Simulation summary

We ran r2SCAN+rVV10 on a ferroelectric perovskite CdTiO3(100) slab (space group Pna21) and found that its surface energy is 1.27 J/m².
When LiSr2Ge3 (space group Pnnm) is calculated with r2SCAN, the density is 4.38 g/cm³, the energy above competing phases is 0 meV/atom, the cohesive energy is 3.45 eV/atom and the states at Fermi level is 0.18 per eV per atom.
When SrCu2GeS4 (space group P3221) is calculated with r2SCAN, averaged at 300 K, over all directions, the mean hole mass is 1.11 mₑ.
When YSc3Ni4 (space group R-3m) is calculated with r2SCAN, the shear modulus is 35 GPa and the Young's modulus is 93 GPa.
We ran the study of a defect (r2SCAN, against HSE06's band edges) on F at an interstitial site in ordered CdGeAs0.5P1.5 (space group C2) and found that its defect's formation energy in mid-gap, under the growth that favours it is 1.43 eV and its interstitial's formation energy in mid-gap, from its element is -2.11 eV.
We ran r2SCAN on a PrNiGe2(110) slab (space group Cmcm) (NM calculation) and found that its work function is 3.09 eV.
We ran HSE06, as a correction to r2SCAN+rVV10 on a TbBi2O4Br(001) slab (space group P4/mmm) (remark: 4f levels left out) and found that its ionisation energy by HSE06 is 7.35 eV and its electron affinity by HSE06 is 5.12 eV.
When Mg4O3(OH)2 (space group P-3m1) is calculated with r2SCAN+rVV10, the volume is 8.5 Å³ per atom.
We ran r2SCAN on RhPt3 (space group I4/mmm) and found that its net moment is 0.51 μB per atom.
When Y3Pd2Ag3 (space group P-62m) is calculated with r2SCAN+rVV10, the bulk modulus is 86 GPa.
When a Heusler Co2FeGe(211) slab is calculated with r2SCAN, the surface energy is 2.26 J/m².
When K2HfF6 (space group Fm-3m) is calculated with r2SCAN, the shear modulus is 7 GPa and the Young's modulus is 17 GPa.